First-principles data

Hf3TaSiGe [Ama2] by DFT (PBEsol) => D(E) averaged from about 0.4 eV below to about 0.4 eV above E_F 0.412 states/eV per atom, energy relative to the ordered C2 structure -1.121 meV per atom
Cd4Te3S [Amm2] by DFT (PBEsol) (remark: doubtful: two programs disagree under PBEsol) => volume per atom 33 Å^3/atom
tetragonal CuSrO₂ by DFT (r2SCAN) => volume per atom 13 Å^3/atom
CdTi₂I₄ [C2/m] by DFT (PBEsol) => crystal density 5.263 g/cm^3, average nearest-neighbor distance 2.884 Å, cell length a 19.03 Å, length of lattice vector b 3.638 Å, unit cell dimension c 6.524 Å, conventional unit cell angle β 90.88 deg
C₄H₉P₇ [P2₁/m] by rVV10 => E_form 0.2 eV/atom
MgLa2SiO6 [R-3], -1.2% biaxial strain in the (0001) plane by DFT (PBEsol) => volume per atom 11 Å^3/atom
Ru8Cu [I4/mmm] by DFT (PBEsol) => volume per atom 13 Å^3/atom
Ni₃Pt₄Co₃Mn₂ [P2/m], +1.5% biaxial strain in the (001) plane by DFT (PBEsol) => longest center-to-vertex distance in the Ni coordination polyhedron 2.739 Å, lattice strain Δd/d_0 of the (001) planes -1.939 %